Computed values

Crystal; Space group; Theory; μ_0M_s [T]; Spin polarization ratio at the Fermi level [%]
Ni8CuB2; C2/m; r2SCAN meta-GGA; 0.085; -41
MnPt5Ga; P4/mmm, No. 123; r2SCAN meta-GGA; 0.46; -1
Li3MnSc2S6; C2/m, No. 12; r2SCAN meta-GGA; 0.22; 100
FeCoPt; I4mm; r2SCAN meta-GGA; 1.64; -58